Calculated properties

α-cristobalite SiO2(101) with 4.9 single silanols per nm², reaction O-H* + SiMe2(NMe2)2 → O-SiMe(NMe2)2* + CH4 (first ligand exchange), 1.63 nm² cell / ωB97M-V//r²SCAN+rVV10 with a CCSD(T) cluster correction (remark: r2SCAN+rVV10 missed its lab check on barriers) / activation energy with respect to the adsorbed reactant 2.14 eV / ΔE$_{TS}$ with reactants at infinite separation as reference 1.18 eV / reverse barrier height with respect to the products in their adsorbed state 3.40 eV / maximum uphill energy along the full pathway through desorption, from any state to any later one 2.14 eV
non-crystalline Al$_2$O$_3$ with 7.2 surface OH groups per square nanometer, reaction C2H5S* + H* → EtSH at a full inhibitor layer of ethanethiol (bound by EtSH + OH* → C2H5S* + H2O; 4.5 per nm²), 1.11 nm² of surface per supercell / optB88-vdW//r²SCAN+rVV10 (remark: r2SCAN+rVV10 missed its lab check on layers' densities and losses; an unconfirmed saddle; one patch of a glass that a learned potential made; the slab has a lower form) / E$_a$ 0.84 eV
Si(100) (clean, p(2×2), buckled dimers), etch step ClF3(g) → ClF (near the surface, with no covalent bond to it) + 2 F (each on 1 Si) (ClF3 breaking its Cl-F bond), simulation box with 1.18 nm² in-plane area / r²SCAN+rVV10 (remark: not checked against measurements; no saddle was found) / activation energy relative to the start of the reaction path 0.00 eV
clean Si$_{0.5}$Ge$_{0.5}$(100)-p(2×2) with buckled dimers, reaction SiHCl3 → SiHCl2* + Cl*, 1.22 nm² of surface per supercell / HSE06-D3(BJ)//r²SCAN+rVV10 (remark: r2SCAN+rVV10 missed its lab check on barriers; a lower path may exist; one random arrangement of the alloy) / energy barrier with respect to the adsorbed state 0.37 eV / ΔE‡ relative to the separated reactants -0.30 eV
β-Si3N4(0001) with 6.0 NH2 and 6.0 NH per nm², reaction N-H* + SiH3(NiPr2) → N-SiH3* + HNiPr2 (first ligand exchange), 1.50 nm² cell / HSE06-D3(BJ)//r²SCAN+rVV10 (remark: r2SCAN+rVV10 missed its lab check on barriers) / activation energy with respect to the adsorbed reactant 1.35 eV / ΔE$_{TS}$ with reactants at infinite separation as reference 0.75 eV / reverse barrier height with respect to the products in their adsorbed state 1.57 eV / maximum uphill energy along the full pathway through desorption, from any state to any later one 1.35 eV